* Mn2Fe2Al7 (space group C2/m): r2SCAN E_f -0.23 eV/atom
* RuCo2NiIrAl5 (space group Amm2, No. 38): r2SCAN+rVV10 E_f -0.71 eV/atom
* RuCu3Al6 (space group P3m1, No. 156): r2SCAN E_f -0.37 eV/atom
* CuPdTi2 (space group Pm, No. 6): rMS-RPBEl (remark: doubtful: it includes the strain energy of another functional's geometry) E_f -0.34 eV/atom